Q: What does HSE06 give for interstitial O atom in the vicinity of the a-ZrO2/a-Al2O3 interface (a-Al2O3, 2.7 Å from interface 1, neighbours 1 Al + 1 O at q = +2, 2 Al + 1 Zr at q = -2) (remark: one site in one model; this method missed its lab check)?
A: The +2/0 trap level above the valence band edge of amorphous ZrO2 is 1.35 eV, the E_CBM(a-ZrO2) − ε(+2/0) is 3.71 eV, the +2/0 trap level above the valence band edge of amorphous Al2O3 is 1.31 eV and the E_CBM(a-Al2O3) − ε(+2/0) is 4.13 eV.